[r2SCAN on HSE06 geometries] InP (indium phosphide), antisite P on the In sublattice complexed with antisite P on the In sublattice (P_In–P_In), charge -1, spin 1/2, about C1 symmetry, nucleus: In with 4 P at 2.56 to 2.57 Å, 4.45 Å from the atom with the most spin (remark: this charge is never the stable one; the isotropic part lacks core polarization; in a test radical the isotropic part was over 25% off the all-electron value): isotropic ¹¹⁵In hyperfine coupling a = 97.5 MHz, axial ¹¹⁵In hyperfine coupling b (A∥ = a + 2b) = 8.18 MHz
[DD-PBE0 on HSE06 geometries] bixbyite indium oxide [Ia-3], substitutional Os impurity at the In site (Os_In), charge +1, spin 1, on the In site with 6 O at a mean 2.18 Å, about Ci symmetry, nucleus: In with 6 O at 2.12 to 2.29 Å, 3.35 Å from the atom with the most spin, mean of 2 alike (remark: the isotropic part lacks core polarization): isotropic ¹¹⁵In hyperfine coupling a = 112 MHz, axial ¹¹⁵In hyperfine coupling b (A∥ = a + 2b) = 3.34 MHz